Simulation summary

Formula & Symmetry & Case & Functional & Remark & Result \\
\hline
ZrHfO$_4$ & Pc, monoclinic & W$_\text{Hf}$–Mg$_\text{Hf}$ complex, atomically ordered alloy, global-minimum geometry for each charge state q & hybrid DFT (HSE06) & the supercell may bias an open shell's anisotropy; it may have changed its form; not checked against measurements & ε(-1/-2) − E$_{VBM}$ at +2% biaxial (001) strain 3.928 eV \\
m-HfO$_2$ & - & Sr$_\text{Hf}$–C$_\text{O}$ complex, lowest-energy configuration for each charge state & hybrid DFT (HSE06) & the supercell may bias an open shell's anisotropy; its two charges lie on unlike sites or axes; a charge isn't stable at this strain; not checked against measurements & ε(-1/-2) − E$_{VBM}$ at +2% biaxial (001) strain 3.830 eV \\
GaN & - & N$_\text{i}$–Al$_\text{Ga}$ complex, lowest-energy configuration for each charge state & hybrid DFT (HSE06) & it may have changed its form; not checked against measurements & ε(0/-1) − E$_{VBM}$ at +2% biaxial (001) strain 2.197 eV \\